{"compound": "TiRu₆Al", "space_group": "Pmm2", "method": "PET-OMat-S (machine-learned potential)", "remark": "without LO-TO splitting", "highest Γ-point phonon frequency [cm⁻¹]": 321}
{"compound": "HfZr₄Zn", "space_group": "P4/mmm", "method": "DFT-PBEsol", "remark": "without LO-TO splitting", "highest Γ-point phonon frequency [cm⁻¹]": 188}
{"compound": "MnPt₄Zn", "space_group": "P4/mmm", "method": "PET-OMat-S (machine-learned potential)", "remark": "not the ground state; without LO-TO splitting", "highest Γ-point phonon frequency [cm⁻¹]": 240}
{"compound": "Pb2Cd2SnS5", "space_group": "I4mm", "method": "PET-OMAD-S (machine-learned potential)", "remark": "without LO-TO splitting", "highest Γ-point phonon frequency [cm⁻¹]": 274}
{"compound": "SbAl₃N₄", "space_group": "Cm", "method": "PET-OMat-S (machine-learned potential)", "remark": "without LO-TO splitting", "highest Γ-point phonon frequency [cm⁻¹]": 876}
{"compound": "PtNiCu₂Al₆", "space_group": "P3m1", "method": "PET-OMat-S (machine-learned potential)", "remark": "without LO-TO splitting", "highest Γ-point phonon frequency [cm⁻¹]": 365}
{"compound": "InGaS₂", "space_group": "P3m1", "method": "MACE-MPA-0+D3(BJ) (machine-learned potential)", "remark": "without LO-TO splitting", "highest Γ-point phonon frequency [cm⁻¹]": 324}
{"compound": "C14H18Ag2Cl4N2", "space_group": "C2/m", "method": "SevenNet-l3i5+D3(BJ) (machine-learned potential)", "remark": "doubtful: it relaxed to a cell whose proportions differ from the given one's by over 8%; without LO-TO splitting", "highest Γ-point phonon frequency [cm⁻¹]": 3148}
{"compound": "VIrGe", "space_group": "P-42m", "method": "DFT-PBEsol", "remark": "without LO-TO splitting", "highest Γ-point phonon frequency [cm⁻¹]": 342}
{"compound": "BaAlCuS₃", "space_group": "Cmcm", "method": "MACE-MPA-0 (machine-learned potential)", "remark": "without LO-TO splitting", "highest Γ-point phonon frequency [cm⁻¹]": 301}
{"compound": "Pb₄CaO₅", "space_group": "I4/m", "method": "MACE-MPA-0 (machine-learned potential)", "remark": "without LO-TO splitting", "highest Γ-point phonon frequency [cm⁻¹]": 474}
{"compound": "Ir₄BSi", "space_group": "C2/m", "method": "DFT-PBEsol", "remark": "without LO-TO splitting", "highest Γ-point phonon frequency [cm⁻¹]": 736}
{"compound": "Cd₃Lu₄Ga", "space_group": "P4/mmm", "method": "PET-OMAD-S (machine-learned potential)", "remark": "without LO-TO splitting", "highest Γ-point phonon frequency [cm⁻¹]": 138}
{"compound": "C₁₄H₁₀Cl₄FeO₂S₇", "space_group": "P-1", "method": "MACE-MPA-0+D3(BJ) (machine-learned potential)", "remark": "without LO-TO splitting", "highest Γ-point phonon frequency [cm⁻¹]": 3115}
{"compound": "LaCoIr", "space_group": "Imma", "system": "pressure: 5 GPa", "method": "DFT-r2SCAN", "remark": "without LO-TO splitting", "highest Γ-point phonon frequency [cm⁻¹]": 224}
{"compound": "TiTaNi₂Al₄", "space_group": "Pmm2", "method": "PET-OMat-S (machine-learned potential)", "remark": "without LO-TO splitting", "highest Γ-point phonon frequency [cm⁻¹]": 359}